Compound	Symmetry	expt.	Functional	Magnetic moment per atom [μ_B/atom]
Mn3Ge	Pm-3m, no. 221	Mn3Ge (D0_22, I4/mmm): saturation moment per atom = 0.23 μB (298 K, composition Mn3.4Ge)	BLYP	1.32